Calculated properties

amorphous Si2N2O with 1.7 NH2, 3.4 OH and 3.4 NH per nm², reaction O-H* + MoOCl4 → O-MoOCl3* + HCl, 1.18 nm² cell, gas at 10 Pa
functional: transition-state theory on r2SCAN+rVV10
remark: not checked against measurements; its edge-sharing tetrahedra may be unusually reactive; one patch of a glass that a learned potential made; the adsorbed by-product has given its proton to another atom; the slab has a lower form
E$_A$ (Arrhenius) for volatile product desorption at 250 °C: 0.55 eV
base-10 logarithm of the Arrhenius A factor for release of the gaseous product from the surface, in s⁻¹, at 250 °C: 16.6
log10(k$_{des}$/s⁻¹) of the gaseous product at 250 °C: 11.3

reaction Ru(s) + Al(CH3)3(g) → RuAl(s) + 3/4 C(s) + 9/4 CH4(g)
functional: r2SCAN+rVV10//rev-vdW-DF2
remark: this method missed its lab check, putting depositions too far uphill
electronic contribution to the reaction energy: -2.71 eV
ΔG$_{rxn}$ (200 °C, each gas at 1 bar): -3.04 eV
ΔG$_{rxn}$ (300 °C, each gas at 1 bar): -3.11 eV
ΔG$_{rxn}$ (400 °C, each gas at 1 bar): -3.17 eV

S-site-doped 2H-WS$_2$ (P63/mmc) with an atomic ratio P/(S + P) of 1.56% (5.7×10²⁰ cm⁻³), non-SOC calculation, bulk layered phase, ordered array of charge-neutral dopants, undoped lattice constants from r2SCAN+rVV10
functional: TASK on r2SCAN+rVV10 geometries
remark: the same calculation in HSE06 missed its lab check
theoretical energy gap change of the dopant-free host with an equal number of holes in a homogeneous neutralizing background: 0.004 eV
conductivity effective mass of the undoped host with an equal hole concentration in jellium: 0.740 m_0
unscreened plasma energy of the pristine host with as many holes and a uniform compensating background charge: 1.03 eV

Al(CH$_3$)$_2$Cl$_2$* → Al(CH$_3$)Cl$_2$* + CH$_3$* on Al-terminated RuAl(100)
functional: harmonic transition-state theory on rev-vdW-DF2
remark: this method missed its lab check on barriers
log10 k$_f$(200 °C) in s⁻¹: 10.1
log10 k$_f$(300 °C) in s⁻¹: 10.7
log10 k$_f$(400 °C) in s⁻¹: 11.2
log₁₀(k_−1/s⁻¹), reverse step, per site with θ = 1 for each reacting adsorbate, T = 300 °C: 7.4

Pca2₁ Hf$_{0.5}$Zr$_{0.5}$O$_2$ with 6.25% Ce on the cation sites, +2% biaxially strained (111) film, disorder represented by a single Hf$_{15}$Zr$_{15}$Ce$_2$O$_{64}$ SQS, concerted polarization flip, polar and spacer layers exchanging roles
functional: DFT (LDA)
remark: not checked against measurements
end-point energy difference of the switching path (final minus initial) at fixed dopant arrangement: 0.4 meV per formula unit
ferroelectric polarization P$_s$ along c, half of the total reversal 2P_s: 49.2 μC/cm²

CH$_2$/NbSi$_2$(10$\bar{1}$2) (Si-terminated)
functional: r2SCAN+rVV10//rev-vdW-DF2
remark: the same calculation in rev-vdW-DF2 missed its lab check
formation energy relative to CH$_4$(g) and H$_2$(g): 0.43 eV

aqueous cleavage of the In-O bond of In(OH)2(H2O)-OSn(OH)3 (a cluster model of an oxide of In, Ga, Zn or Sn, such as IGZO or ITO) by F⁻, extra explicit waters: 3, etchant: 1 M, path: new group binds to the metal first
functional: PBE0-D3(BJ)/SMD//B3LYP-D4
remark: this method missed its lab check; the metal has fewer neighbors than in many solids, so may react far more easily than its film; the metal may hold too few waters; ωB97M-V's barriers on metals are below measured ones; forms with a further bridge, which can be much lower, were left out
Gibbs free energy barrier at 25 °C (largest rise from the reactants or any preceding minimum): 35.1 kJ mol⁻¹
lg(k/s⁻¹) per bond from Eyring theory at 25 °C and c(etchant) = 1 mol/L: 6.7

gas-phase dissociative ionization e⁻ + Mg(NH2)(NEtMe) → Mg(NH2)⁺ + NEtMe + 2 e⁻
functional: PBE0-D3(BJ)//ωB97X-D3(BJ)
remark: not checked against measurements
thermochemical onset at 0 K: 9.96 eV

MFM capacitor at V = 0 (film: Pca21 Hf$_{0.5}$Zr$_{0.5}$O$_2$ (001), both electrodes: Mo (110)), 8 cation planes thick, ordered alloy, bcc Mo strained to fit the film, abrupt single-domain model, polarization counted from cubic fluorite, with W in place of all the outermost cations and 1 O added for each outermost cation at its top interface
functional: spin-polarized r2SCAN+rVV10 on geometries relaxed without spin
remark: not checked against measurements
E$_{up}$ − E$_{down}$ per unit area: -0.50 J m⁻²

oxidative attack of H$_2$O$_2$ on the Ge–Si bond of the Ge(SiH$_3$)(OH)$_2$–SiH$_3$ cluster model of SiGe in water, microsolvated by 6 additional H2O, etchant at 1 M, multistep oxidative route, not the lowest identified
functional: ωB97M-V/SMD//B3LYP-D4
remark: this method missed its lab check; ωB97M-V's barriers for Ge and SiGe are far above those from measured etch rates
Gibbs free energy barrier at 25 °C (largest rise from the reactants or any preceding minimum): 102.9 kJ mol⁻¹

nitrogen-for-tellurium substitution paired with a neighbouring tellurium vacancy within the same tellurium sublayer of free-standing 1L 2H-MoTe$_2$
functional: dielectric-dependent range-separated hybrid r2SCAN
remark: such values missed their lab check
(+1/0) charge transition level above the VBM: 0.11 eV
donor ionization energy (+1/0): 1.79 eV
absolute (+1/0) transition level (vacuum level = 0): -5.29 eV
acceptor ionization energy (0/-1): 0.87 eV
(0/-1) charge transition level below the CBM: 1.03 eV
absolute (0/-1) transition level (vacuum level = 0): -4.53 eV

4H-silicon carbide, phosphorus-fluorine pair (PSi–FC), 4H polytype, charge 0, on the Si site with 4 C at 1.89 to 1.90 Å and the C site with 4 Si at 1.89 Å, atom: C with 1 P at 1.88 Å and 3 Si at 1.88 to 1.92 Å, 1.9 Å from the defect
functional: HSE06 ΔSCF on r2SCAN geometries
remark: such values missed their lab check
carbon 1s core-electron binding energy minus its value at the same site in the defect-free lattice: 0.48 eV
C 1s XPS chemical shift vs. the mean of all carbon sites in the defect-free crystal: 0.50 eV